{"formula": "pyrite-type PtP2", "sg": "Pa-3", "case": "(001) surface, 11.4 Å film", "xc": "hybrid DFT (HSE06)", "remark": "doubtful: the step to a band edge, which was taken from another method's bands, may not hold here", "ionization potential (IP) [eV]": 5.71}
{"formula": "CuI", "sg": "P3m1", "case": "sheet, 1 layer", "xc": "hybrid DFT (HSE06)", "ionization potential (IP) [eV]": 5.60, "observed": "CuI (F-43m): ionisation energy 6 eV (photoemission threshold)"}